DFT results

compound & symmetry & theory & result \\
\hline
NaSr3Be3(BO3)3F4 & R3m, no. 160 & r2SCAN meta-GGA & maximum longitudinal piezoelectric stress coefficient 0.77 C/m2; maximum longitudinal piezoelectric strain coefficient 11.5 pC/N; highest shear-mode piezoelectric charge coefficient 22.8 pC/N; magnitude of the hydrostatic piezoelectric coefficient d_h 0.7 pC/N; largest longitudinal piezoelectric voltage constant 119 mV m/N; largest electromechanical coupling k_t² 5.1 % \\
Ag2GeTe3 & Cmc2_1, no. 36 & r²SCAN+rVV10 and r²SCAN & maximum longitudinal piezoelectric stress coefficient 0.16 C/m2; maximum longitudinal piezoelectric strain coefficient 1.9 pC/N; highest shear-mode piezoelectric charge coefficient 7.9 pC/N; magnitude of the hydrostatic piezoelectric coefficient d_h 2.5 pC/N; largest longitudinal piezoelectric voltage constant 12.8 mV m/N; largest electromechanical coupling k_t² 0.2 % \\
Zr3O3N2 & Cm & r2SCAN meta-GGA & maximum longitudinal piezoelectric stress coefficient 0.51 C/m2; maximum longitudinal piezoelectric strain coefficient 1.9 pC/N; highest shear-mode piezoelectric charge coefficient 2.5 pC/N; magnitude of the hydrostatic piezoelectric coefficient d_h 1.6 pC/N; largest longitudinal piezoelectric voltage constant 10.1 mV m/N; largest electromechanical coupling k_t² 0.5 % \\
ZnGa2Te2S2 & P1, no. 1 & r²SCAN+rVV10 and r²SCAN & maximum longitudinal piezoelectric stress coefficient 0.17 C/m2; maximum longitudinal piezoelectric strain coefficient 2.5 pC/N; highest shear-mode piezoelectric charge coefficient 4.3 pC/N; magnitude of the hydrostatic piezoelectric coefficient d_h 1.1 pC/N; largest longitudinal piezoelectric voltage constant 27.1 mV m/N; largest electromechanical coupling k_t² 0.3 % \\
SbAsP2 & Cm & r²SCAN+rVV10 and r²SCAN & maximum longitudinal piezoelectric stress coefficient 0.67 C/m2; maximum longitudinal piezoelectric strain coefficient 31.9 pC/N; highest shear-mode piezoelectric charge coefficient 58.6 pC/N; magnitude of the hydrostatic piezoelectric coefficient d_h 14.8 pC/N; largest longitudinal piezoelectric voltage constant 156 mV m/N; largest electromechanical coupling k_t² 6.7 % \\
BiRhS & P2_13, no. 198 & r2SCAN meta-GGA & maximum longitudinal piezoelectric stress coefficient 0.19 C/m2; maximum longitudinal piezoelectric strain coefficient 1.7 pC/N; highest shear-mode piezoelectric charge coefficient 2.9 pC/N; magnitude of the hydrostatic piezoelectric coefficient d_h 0.0 pC/N; largest longitudinal piezoelectric voltage constant 5.9 mV m/N; largest electromechanical coupling k_t² 0.1 % \\
Ba4SrMn2O9 & P321, no. 150 & r²SCAN+U and HSE06 & maximum longitudinal piezoelectric stress coefficient 0.15 C/m2; maximum longitudinal piezoelectric strain coefficient 1.8 pC/N; highest shear-mode piezoelectric charge coefficient 3.5 pC/N; magnitude of the hydrostatic piezoelectric coefficient d_h 0.0 pC/N; largest longitudinal piezoelectric voltage constant 13.0 mV m/N; largest electromechanical coupling k_t² 0.1 % \\
Rb3SmP2S8 & P2_1, no. 4 & r²SCAN+rVV10 and r²SCAN & maximum longitudinal piezoelectric stress coefficient 0.17 C/m2; maximum longitudinal piezoelectric strain coefficient 3.1 pC/N; magnitude of the hydrostatic piezoelectric coefficient d_h 1.5 pC/N; largest longitudinal piezoelectric voltage constant 42.5 mV m/N; largest electromechanical coupling k_t² 0.7 %; highest thickness-shear piezoelectric coupling K² 0.4 % \\